First-principles data

| compound | symmetry | system | functional | remark | principal ²⁷Al hyperfine coupling of smallest magnitude [MHz] | intermediate-magnitude principal value of the ²⁷Al hyperfine tensor [MHz] | principal ²⁷Al hyperfine coupling of largest magnitude [MHz] |
|---|---|---|---|---|---|---|---|
| wurtzite AlN | P63mc | O on N's site next to a vacancy of N, charge +1, spin 1/2, about Cs symmetry, nucleus: Al with 3 N at 1.88 to 1.92 Å, 2.92 Å from the atom with the most spin | HSE06 | the isotropic part lacks core polarization | 22.2 | 25.2 | 49.0 |
| alpha-Al2O3 | R-3c | substitutional yttrium impurity at the aluminum site, charge +1, spin 1/2, about C1 symmetry, nucleus: Al with 6 O at 1.84 to 1.96 Å, 1.94 Å from the atom with the most spin | HSE06 | the isotropic part lacks core polarization | -12.3 | -17.2 | -17.4 |